At the r²SCAN on HSE06 geometries level, a La vacancy in hexagonal lanthanum sesquioxide (charge -2, spin 1/2, about Cs symmetry) (remark: this charge is never the stable one; the state is in doubt) shows a net spin on all the La atoms of -0.01 electrons and a net spin on all the O atoms of 1.01 electrons.